Calculated properties

formula; system; functional; remark; IR intensity per cell with the field normal to the surface [km/mol]
otherwise H-covered Si(110); band of the Si-H stretch of SiH bonded to Ge and two Si (one mode per cell) at the reacting site before the step SiH4(g) → SiH3* + H* (at two bonded surface atoms (bare Ge and bare Ge)), 1.3 nm² cell; r²SCAN+rVV10; "not checked against measurements; this method's intensities are noisy on Si and Ge, and weak ones by twofold or more"; 10